DFT results

When the complex formed by antimony-site silicon and an antimony vacancy in zincblende gallium(III) antimonide in F-43m, #216 (charge +2, atom: Ga with 1 Si at 2.39 Å and 2 Sb at 2.64 Å, 2.4 Å from the defect) is calculated with r2SCAN ΔSCF (remark: such values missed their lab check, which had only other elements; one k-point can split like atoms by about 0.3 eV), the initial-state term of ΔE_B(Ga 2p) (defective minus perfect crystal) is 0.59 eV.